Q: What does r2SCAN+rVV10 with HSE06 band edges give for P4mm PbTiO3(210) on I4/mcm Ba3TiS5(001)?
A: The valence offset (film less substrate) is -1.20 eV and the conduction offset (film less substrate) is -0.55 eV.

Task: estimate the hybrid DFT (HSE06) result for F-43m CdSe(110) on I-42d CuAlTe2(110).
Answer: valence offset (film less substrate) -1.04 eV

Task: estimate the hybrid DFT (HSE06) result for I-42d MgGeP2(110) on F-43m SiGe(110) (remark: not checked against measurements).
Answer: valence offset (film less substrate) -1.17 eV and conduction offset (film less substrate) -0.12 eV

Task: estimate the r2SCAN+rVV10 with HSE06 band edges result for R-3m SrZrN2(10-14) on R-3m B(01-12).
Answer: valence offset (film less substrate) -0.87 eV and conduction offset (film less substrate) -1.77 eV

Task: estimate the r2SCAN+rVV10 with HSE06 band edges result for cubic MgRh₂O₄ (111) grown on orthorhombic ZnSiN₂ (100).
Answer: valence offset (film less substrate) 0.40 eV and conduction offset (film less substrate) -1.36 eV

Q: What does r2SCAN+rVV10 with HSE06 band edges give for tetragonal BaO₂ (001) grown on rhombohedral Sr₂NBr (101̄1)?
A: The valence offset (film less substrate) is -2.50 eV and the conduction offset (film less substrate) is -1.52 eV.

Q: What does r2SCAN+rVV10 with HSE06 band edges give for hexagonal ZnO (101̄0) grown on tetragonal RbAlF₄ (100)?
A: The valence offset (film less substrate) is 2.41 eV and the conduction offset (film less substrate) is -4.73 eV.

Task: estimate the r2SCAN+rVV10 with HSE06 band edges result for rhombohedral NdAlO₃ (112̄0) grown on ferroelectric orthorhombic HfO₂ (110) (remark: 4f levels left out).
Answer: valence offset (film less substrate) 0.95 eV and conduction offset (film less substrate) 0.59 eV